Q: What does RPA@PBEsol give for Cr2Fe (P-3m1, No. 164) (remark: doubtful: it includes the strain energy of another functional's geometry)?
A: The energy relative to the Fmmm structure is 70.69 meV/atom.